Calculated properties

Formula & Space group & Case & Functional & Remark & Result \\
\hline
YCoC (yttrium cobalt carbide) & #131 & - & PBEsol+DMFT & - & long-time d-shell moment in the paramagnet (maximum over sites) 0.690 μB; maximum equal-time d-shell moment 1.548 μB; quasiparticle mass renormalization 2.302 \\
intermetallic FePt4AgGa2 & #123 & - & PBEsol+DMFT & not the ground state & long-time d-shell moment in the paramagnet (maximum over sites) 2.793 μB; maximum equal-time d-shell moment 2.932 μB \\
chromium titanium aluminum carbide & #194 & under +1.12% shear between [11-20] and [0001] & PBEsol+DMFT & - & long-time d-shell moment in the paramagnet (maximum over sites) 0.542 μB; maximum equal-time d-shell moment 1.983 μB; quasiparticle mass renormalization 1.523 \\
PdNb2Se6 & C2/m & -1.5% biaxial strain in the (100) plane & PBEsol+DMFT & - & long-time d-shell moment in the paramagnet (maximum over sites) 0.000 μB; maximum equal-time d-shell moment 1.674 μB; quasiparticle mass renormalization 1.062 \\
intermetallic Ti6IrPd & #200 & - & PBEsol+DMFT & - & long-time d-shell moment in the paramagnet (maximum over sites) 0.239 μB; maximum equal-time d-shell moment 1.650 μB; quasiparticle mass renormalization 1.219 \\
manganese hexafluorotitanate & #148 & - & PBEsol+DMFT & - & long-time d-shell moment in the paramagnet (maximum over sites) 4.893 μB; maximum equal-time d-shell moment 4.904 μB \\
intermetallic Mo2IrCo5 & #38 & - & PBEsol+DMFT & - & long-time d-shell moment in the paramagnet (maximum over sites) 0.368 μB; maximum equal-time d-shell moment 1.772 μB; quasiparticle mass renormalization 1.557 \\
CrV2WN4 & P-6m2 & +1.5% uniaxial strain along [0001] & PBEsol+DMFT & - & long-time d-shell moment in the paramagnet (maximum over sites) 0.614 μB; maximum equal-time d-shell moment 2.017 μB; quasiparticle mass renormalization 1.370 \\
AgFeSnSe4 (silver iron tin selenide) & #74 & under biaxial strain of +2% in the (001) plane & PBEsol+DMFT & - & long-time d-shell moment in the paramagnet (maximum over sites) 1.043 μB; maximum equal-time d-shell moment 1.812 μB; quasiparticle mass renormalization 2.039 \\
intermetallic CoIr2In3 & #164 & - & PBEsol+DMFT & - & long-time d-shell moment in the paramagnet (maximum over sites) 0.804 μB; maximum equal-time d-shell moment 1.520 μB; quasiparticle mass renormalization 2.209 \\
Mn6ZnSnN2 (manganese zinc tin nitride) & #123 & +3% axial strain along [100] at fixed cross-section & PBEsol+DMFT & - & long-time d-shell moment in the paramagnet (maximum over sites) 3.285 μB; maximum equal-time d-shell moment 3.500 μB \\
B2 TiRu & #221 & uniaxially strained by -1.5% along [111] & PBEsol+DMFT & - & long-time d-shell moment in the paramagnet (maximum over sites) 0.033 μB; maximum equal-time d-shell moment 1.556 μB; quasiparticle mass renormalization 1.115 \\
C1 Cr1 N2 V2 & #69 & - & PBEsol+DMFT & - & long-time d-shell moment in the paramagnet (maximum over sites) 0.835 μB; maximum equal-time d-shell moment 2.037 μB; quasiparticle mass renormalization 1.667 \\
intermetallic LiErNiSn & #216 & - & PBEsol+DMFT & - & long-time d-shell moment in the paramagnet (maximum over sites) 0.017 μB; maximum equal-time d-shell moment 0.985 μB \\
intermetallic PtAu2Ni4 & #65 & - & PBEsol+DMFT & - & long-time d-shell moment in the paramagnet (maximum over sites) 0.427 μB; maximum equal-time d-shell moment 1.042 μB; quasiparticle mass renormalization 2.227 \\
TiAu2Al & P4/mmm & - & PBEsol+DMFT & - & long-time d-shell moment in the paramagnet (maximum over sites) 0.570 μB; maximum equal-time d-shell moment 1.720 μB; quasiparticle mass renormalization 1.489 \\